Compound & Symmetry & System & Method & Electron band mass [m_e] \\
\hline
AlAs3Ga3P & #38 & +1.6% uniaxial strain along [010], other dimensions held & GLLB-SC & 0.07 \\
ordered Mg0.375Zn0.625O & #156 & +4.5% shear strain between [11-20] and [0001] & DFT (PBEsol) & 0.23 \\
ordered CdS0.5Se0.5 & - & atomically thin sheet & DFT-LDA & 0.51 \\
AlB3N4 & #25 & at 8 GPa & optB88-vdW & 0.59 \\